DFT results

formula, symmetry, expt., theory, r2SCAN-based critical temperature within the isotropic Migdal–Eliashberg formalism [K]
RhCaH₃, Pm-3m, -, isotropic Eliashberg theory in r²SCAN, 0.0
PdCuH, P4/mmm, -, isotropic Eliashberg theory in r²SCAN, 0.6
MgAlB4, P6/mmm, MgAlB4 (phase not stated): superconducting temperature = 12 K, isotropic Eliashberg theory in r²SCAN, 0.0
platinum digermanide, Fm-3m, -, isotropic Eliashberg theory in r²SCAN, 2.3
PtNa₂H₂, I4/mmm, -, isotropic Eliashberg theory in r²SCAN, 0.0
PdScH₃, Cmcm, -, isotropic Eliashberg theory in r²SCAN, 9.7
Sr2Cu2Ga, P-3m1, -, isotropic Eliashberg theory in r²SCAN, 0.0
Th₄C₃N, Pm-3m, -, isotropic Eliashberg theory in r²SCAN, 7.6
Li2IrN, Immm, -, isotropic Eliashberg theory in r²SCAN, 0.2
Y2Sc4TlPbC2, I4/mmm, -, isotropic Eliashberg theory in r²SCAN, 0.0
ordered Ba₀.₅Sr₀.₅, Pm-3m, -, isotropic Eliashberg theory in r²SCAN, 0.0
GaZnPt₆, Fm-3m, -, isotropic Eliashberg theory in r²SCAN, 2.3
LaMgCd, P-6m2, -, isotropic Eliashberg theory in r²SCAN, 3.4
AgLiB₂, R3m, -, isotropic Eliashberg theory in r²SCAN, 20.0
CuTiP, Pnma, -, isotropic Eliashberg theory in r²SCAN, 0.0
zirconium silicon sulfide, P4/nmm, -, isotropic Eliashberg theory in r²SCAN, 0.0
Tc₂TiZr₂, I4/mmm, -, isotropic Eliashberg theory in r²SCAN, 19.7
Pd₂Li₃, R-3m, -, isotropic Eliashberg theory in r²SCAN, 0.0
LaGeH, Cmcm, -, isotropic Eliashberg theory in r²SCAN, 0.0
Ga₂TiSi, I4/mmm, -, isotropic Eliashberg theory in r²SCAN, 3.9
ThLu₃, Pm-3m, -, isotropic Eliashberg theory in r²SCAN, 1.5
Au₂Pd, C2/m, -, isotropic Eliashberg theory in r²SCAN, 0.0